Calculated properties

At the HISS level, oxygen vacancy with incorporated nitrogen near the interface between amorphous SiO2 and the amorphous InGaZnO4 beneath it (within non-crystalline InGaZnO4, 1.2 Å from interface no. 2) (remark: one site in one model; not checked against measurements) shows a N binding energy at fixed charge state q = 0 (free-atom reference, positive = bound) of 3.63 eV and a binding energy of N relative to a free N atom (positive if bound), Fermi level at the CBM of amorphous InGaZnO4 of 5.30 eV.